Calculated properties

solid Ca(C14H23)2(thf) (C14H23 has SMILES CC(C)c1cc(C(C)C)c(C(C)C)[cH-]1), molecular solid, C2/c, 2 f.u. per primitive cell, assumed isostructural with the strontium analogue by r2SCAN+rVV10//rev-vdW-DF2 (remark: the same calculation in rev-vdW-DF2 missed its lab check on differences between like compounds) → enthalpy change on sublimation at 298 K 175.5 kJ/mol
the sublimation 1/2 In2(mmp)2(Me)4(s) → InC7H17O2(g), molecular crystal, space group P21/c, 2 formula units per primitive cell by rev-vdW-DF2 (remark: this method missed its lab check on differences between like compounds; this functional's sublimation energies depend on the pseudopotentials) → enthalpy change on sublimation at 298 K 137.5 kJ/mol
solid Cu(C5H2F7N2)2 (C5H2F7N2 has SMILES N=C(C(F)=C([NH-])C(F)(F)F)C(F)(F)F), crystalline molecular solid, P21/c symmetry, primitive-cell Z = 4 by rev-vdW-DF2 (remark: this method missed its lab check on differences between like compounds; this functional's sublimation energies depend on the pseudopotentials) → enthalpy change on sublimation at 298 K 112.2 kJ/mol
the sublimation 1/2 Au2(C10H17N2)2(s) → AuC10H17N2(g) (C10H17N2 has SMILES CC1(C)CC2CC(C)(C)[N-]C2=N1), molecular crystal, space group Pbca, 4 formula units per primitive cell by PBE0-D4//rev-vdW-DF2 (remark: the same calculation in rev-vdW-DF2 missed its lab check on differences between like compounds) → enthalpy change on sublimation at 298 K 348.9 kJ/mol
sublimation 1/2 Ag2(thd)2(PEt3)2(s) → AgC17H34O2P(g), crystalline molecular solid, P-1 symmetry, primitive-cell Z = 2 by r2SCAN+rVV10//rev-vdW-DF2 (remark: the same calculation in rev-vdW-DF2 missed its lab check on differences between like compounds) → enthalpy change on sublimation at 298 K 152.6 kJ/mol